First-principles data

1. ferroelectric orthorhombic HfO2, Mg_Hf, net spin 1 μB at charge -1 and 0 μB at charge -2: HISS (remark: one charge is never the lowest (negative U); such barriers missed their lab check, and real ones can be far lower) Marcus-theory energy barrier to electron capture, initial charge -1 2.27 eV, Marcus barrier for hole capture in charge state -2 0.01 eV
2. beta-SiC, Mg_Si, net spin 3 μB at charge +1 and 2 μB at charge 0: r2SCAN meta-GGA (remark: such barriers missed their lab check, and real ones can be far lower) Marcus-theory energy barrier to electron capture, initial charge +1 2.06 eV, classical hole capture barrier at charge 0 from the configuration coordinate diagram 0.00 eV, Marcus barrier for hole capture in charge state 0 0.00 eV
3. diamond-cubic Ge in Fd-3m, P on Ge's site next to a vacancy of Ge, net spin 1 μB at charge 0 and 0 μB at charge -1: HSE06 hybrid DFT (remark: the spin is unsure; depends on the cell's size; such barriers missed their lab check, and real ones can be far lower) Marcus barrier for hole capture in charge state -1 0.01 eV
4. hexagonal GaN, Fe_i, net spin 5 μB at charge +3 and 4 μB at charge +2: r2SCAN meta-GGA (remark: one charge would lose its carrier to a band; such barriers missed their lab check, and real ones can be far lower) Marcus-theory energy barrier to electron capture, initial charge +3 1.80 eV, classical hole capture barrier at charge +2 from the configuration coordinate diagram 0.19 eV, Marcus barrier for hole capture in charge state +2 0.19 eV
5. diamond cubic Si in Fd-3m, No. 227, Sb_Si–Zn_Si complex, net spin 1 μB at charge 0 and 0 μB at charge -1: DD-r²SCAN (remark: the carrier changes its orbital on the way; such barriers missed their lab check, and real ones can be far lower) Marcus-theory energy barrier to electron capture, initial charge 0 1.52 eV, Marcus barrier for hole capture in charge state -1 0.11 eV
6. alpha-quartz SiO2, Sn_Si–Va_Si complex, net spin 0 μB at charge -2 and 1 μB at charge -3: HISS (remark: the same atoms are lower as another defect; a lower electronic state was found; it has rearranged away from the named sites; one charge is never the lowest (negative U); an unsure charge correction; one vibration describes it poorly; the carrier changes its orbital on the way; from an extrapolated curve; such barriers missed their lab check, and real ones can be far lower) Marcus-theory energy barrier to electron capture, initial charge -2 0.88 eV
7. β-Si3N4, Ta_i, net spin 3 μB at charge +2 and 2 μB at charge +1: DD-r²SCAN (remark: such barriers missed their lab check, and real ones can be far lower) Marcus-theory energy barrier to electron capture, initial charge +2 2.40 eV
8. wurtzite AlN in P63mc, Zn on Al's site next to a vacancy of Al, net spin 3 μB at charge +1 and 2 μB at charge 0: r2SCAN meta-GGA (remark: the same atoms are lower as another defect; the spin is unsure; may be a broken-symmetry spin state; from an extrapolated curve; such barriers missed their lab check, and real ones can be far lower) Marcus barrier for hole capture in charge state 0 0.06 eV